RPBE run on monoclinic CoGe (C2/m) (remark: not checked against measurements) finished: Sharvin conductance per unit area through the (111) plane = 0.770 ×10¹⁵ S/m², orientation-averaged ballistic conductance per unit area = 0.605 ×10¹⁵ S/m²
r²SCAN molecular dynamics run on rearranged form of bare β-Si3N4(0001), one impact of a neutral 25 eV O atom, incident along the normal, aimed at a point 0.1 Å from the highest Si atom, on a line that passes 0.10 Å from Si 0.6 Å below the top and 1.66 Å from N at the top, slab at 0 K, depths below the host's highest atom, negative above it (remark: one trajectory, not a mean) finished: nearest-neighbor distance of the projectile at t = 28.7 fs = 2.12 Å, nearest-neighbor distance of the projectile at t = 39.3 fs = 2.59 Å, nearest-neighbor distance of the projectile at t = 49.4 fs = 3.21 Å
r²SCAN+rVV10 on rescaled r²SCAN geometries run on Ta2C (tantalum hemicarbide) (P-3m1, #164), oxygen trapped by the tantalum vacancy, O next to 5 Ta and 1 C, host C displaced off the lattice sites, including the vacancy's formation, O taken from O2 gas, removed Ta referred to the pure element (remark: not checked against measurements) finished: energy of solution ΔE_sol (ZPE not included) = 1.72 eV, zero-point-corrected dissolution energy (zero-point term from r²SCAN) = 1.75 eV
HISS + one-dimensional multiphonon theory with HSE06 coupling run on 4H-silicon carbide (P63mc, #186), vacancy–fluorine complex (v_{C}–F_{C}), on the hexagonal site of C and the quasi-cubic site of C, net spin 1 μB at charge +2 and 0 μB at charge +1, in a metastable form at charge +2 (remark: it has rearranged away from the named sites; from an extrapolated curve; such values missed their lab check badly, and real capture can be far faster) finished: σp (direct multiphonon, 300 K, q = +1) = 2.5e-17 cm²